Calculated properties

Crystal	System	Theory	Remark	Result
hydroxylated α-Al2O3(1-102), with 4.1 terminal OH and 4.1 bridging OH per nm²	surface Al atom (bonded to 5 O, and to Cl of the adsorbate; 1.6 Å below the adsorbate-free surface's top heavy atom) beside reacted SiMe3Cl (split into C3H9Si (on O) and Cl (on Al)), coverage 0.82 per nm²	HSE06 ΔSCF on r²SCAN+rVV10 geometries	its lab check passed, but had no case like this; other products may be lower	Al 2p3/2 core-level shift with respect to the substrate line 0.26 eV
AlN(0001), with three F for every four top Al atoms	surface Al atom (bonded to F and 3 N; 1.7 Å below the adsorbate-free surface's top heavy atom; one of 2 alike) beside reacted HBr (split into Br (on Al) and H (on F)), coverage 1.00 per nm²	r²SCAN ΔSCF on r²SCAN+rVV10 geometries	its lab check passed, but had no case like this; the slab has an unscreened polarization field; the slab's own field lowers the top's lines by roughly 0.55 eV against the substrate's; other products may be lower	Al 2p3/2 core-level shift with respect to the substrate line -0.26 eV; initial-state contribution to the Al 2p3/2 core-level shift relative to the substrate peak -0.68 eV